Formula, Space group, System, Method, Site-averaged isomer shift δIS (rel. to Ir metal) [mm/s]
La8Ir4Pd, C2/m, iridium-193 Mössbauer spectra, r2SCAN, 3.60